Simulation summary

Task: estimate the VASP (PBEsol, Makov-Payne) result for vacancy on a fourfold site neighboring Ti in HfO2 for Δμ(O) = −3 eV.
Answer: depth of the first electron 1.70 eV, relaxation energy of the first electron 1.00 eV and optical depth of the first electron 2.70 eV